First-principles data

DD-RSH-CAM gives Ba at a substitutional site (BaC) in diamond (carbon) a distance between Ba and its nearest neighbor C in the +2 charge state of 2.07 angstrom, an off-center distance of the Ba dopant, charge state +2 of 0.06 angstrom, a distance between Ba and its nearest neighbor C in the +1 charge state of 1.93 angstrom, an off-center distance of the Ba dopant, charge state +1 of 0.29 angstrom, a distance between Ba and its nearest neighbor C in the 0 charge state of 1.91 angstrom and an off-center distance of the Ba dopant, charge state 0 of 0.33 angstrom.